{"compound": "HfS3", "space_group": "P21/m", "expt.": "optical gap = 2.8 eV (ZrSe3 type, optical absorption)", "method": "DFT-HSE06", "calculated largest eigenvalue gap in the neighborhood of the Fermi level [eV]": 1.979, "calculated E_gap (HOMO-LUMO) [eV]": 1.979}
{"compound": "Nb6O", "space_group": "C2/m", "system": "neutral V_O center, Nb-rich environment, 28 atoms per supercell", "method": "DFT-r2SCAN", "defect formation enthalpy ΔH_f [eV]": 0.4}